First-principles data

We ran PBEsol+DMFT on an oxygen-for-nitrogen substitution (site 1 of 2) in Mn4ZnN3 [P63/mmc, hexagonal] (with 5.56% oxygen) and found that its largest lasting magnetic moment of any d shell in the paramagnetic regime is 4.261 μB and its maximum short-time (τ = 0) d-shell moment is 4.359 μB.

We ran r²SCAN on a tellurium-for-sulfur substitution (next to 3 Hf and 3 Sc) in Sc3HfC2S2 [P3m1, trigonal] (1-in-8 replacement) and found that its cell parameter a is 3.450 Å, its c is 12.10 Å, its mean dopant-site bond length (CN = 6) is 2.796 Å and its relative change in mean atomic volume is 2.630 %.

When Pt3BSi8P6 [P1] (close pair) is calculated with MACE-MPA-0 (machine-learned potential), the defect–defect interaction energy (negative if attractive) is 0.192 eV.

We ran DFT-LDA on neutral tantalum on the hafnium site in HfTaC2 [R-3m, rhombohedral] (28-atom simulation cell) and found that its DOS near EF (about ±0.4 eV) is 0.276 states/eV per atom.

We ran MACE-MPA-0+D3(BJ) (machine-learned potential) on GaAlSe3 [C2/m, monoclinic] (remark: without LO-TO splitting) and found that its maximum zone-center phonon frequency (no LO-TO splitting) is 348 cm⁻¹.

When Cd7Se5Te2 [R3m, rhombohedral] is calculated with r²SCAN, the cell parameter a is 4.424 Å and the c is 75.81 Å.

When an arsenic-for-selenium substitution (site 5 of 5) in ZrSSe [P3m1, trigonal] (1-in-15 replacement) is calculated with MS0 (remark: doubtful: it includes the strain energy of another functional's geometry), the substitutional energy is 2.38 eV.

We ran GGA-PBEsol on BaAuBiSe3 [P21/m, monoclinic] and found that its Debye temperature from elastic constants is 176.6 K.

We ran BEEF-vdW on a neutral Ni-on-Cu antisite in CoNi3CuAl5 [P4mm] (40-atom cell) and found that its DOS near EF (about ±0.4 eV) is 0.407 states/eV per atom, its spin polarization near the Fermi level is 3.78 %, its total spin magnetic moment of the cell is 1.733 μB and its largest atomic spin magnetic moment is 0.475 μB.

We ran r²SCAN on a calcium-for-barium substitution in hexagonal perovskite barium nickel trioxide (1-in-6 replacement) and found that its substitutional energy is 0.87 eV.

We ran SOGGA on the (11-20) CuGePS surface [R3m, rhombohedral] (film 3.7 angstroms in thickness) (remark: doubtful: it includes the strain energy of another functional's geometry) and found that its surface energy σ is 0.57 J/m².

We ran HSE on Ti2GaC MAX phase [P63/mmc, hexagonal] (remark: doubtful: it includes the strain energy of another functional's geometry) and found that its formation energy from the elements is -0.90 eV per atom.

When a cadmium-for-tellurium substitution in alpha-tellurium(IV) oxide (1-in-16 replacement) is calculated with optB86b-vdW (remark: doubtful: it includes the strain energy of another functional's geometry), the substitutional energy is 2.15 eV.

We ran GGA-PBEsol on the (0 1 0) MnCo3Ga2 surface [Cmmm, orthorhombic] (film 11.9 angstroms in thickness) and found that its DOS near EF (about ±0.2 eV) is 0.661 states/eV per atom, its spin polarization near the Fermi level is 30.64 % and its largest atomic spin magnetic moment is 2.614 μB.

We ran GGA-PBEsol on SrPdP [P213] and found that its bulk modulus K is 82 GPa.

We ran GGA-PBEsol on In3Al2P5 [C2/m, monoclinic] and found that its cell parameter a is 12.46 Å, its length of lattice vector b is 3.725 Å, its c is 9.244 Å, its crystallographic density Dx is 4.950 g cm⁻³, its nearest-neighbor distance averaged over all atoms is 2.581 Å and its conventional unit-cell parameter β is 120.1 degrees.

When the (0 1 0) Mn2Ta2O7 surface [C2/m, monoclinic] (film 8.9 angstroms in thickness) is calculated with HSE12s (remark: not the ground state), the ionization potential is 6.99 eV.

When a neutral Zn vacancy (site 2 of 2) in Cd3HgZn2Se6 [Cm] (36-atom cell) is calculated with HSE, the theoretical largest Eg near the Fermi energy is 1.454 eV and the theoretical highest occupied to lowest unoccupied eigenvalue gap is 0.000 eV.

We ran GGA-PBEsol on the (1 1 0) WMn2Si surface [Fm-3m, cubic] (film 4.1 angstroms in thickness) and found that its workfunction is 4.79 eV.

When a tungsten-for-tantalum substitution in HfTaSe [P4/nmm, tetragonal] (1-in-8 replacement) is calculated with HSEsol, the DOS near EF (about ±0.4 eV) is 0.397 states/eV per atom.

We ran r²SCAN on Fe substituting for Zn in ZnO [F-43m] (1 in 16) and found that its cell parameter a is 4.561 Å and its relative change in mean atomic volume is 0.521 %.

When Sb substituting for Se (4-fold site) in Np2Se5 [P42/nmc] (10% Sb) is calculated with optB88-vdW+SOC, the DOS near EF (about ±0.4 eV) is 1.507 states/eV per atom, the total spin magnetic moment of the cell is 10.34 μB, the largest atomic spin magnetic moment is 3.004 μB and the max. abs. orbital moment on a single atom is 3.172 μB.

When S substituting for F in Cs3TeO3F3 [R3] (1 in 9) is calculated with r2SCAN+D3(BJ), the substitutional energy is 4.75 eV.

We ran DFT-LDA on the (111) surface of L12 TiAl3 [Pm-3m] (9.1 Å film) and found that its DOS near EF (about ±0.2 eV) is 0.419 states/eV per atom.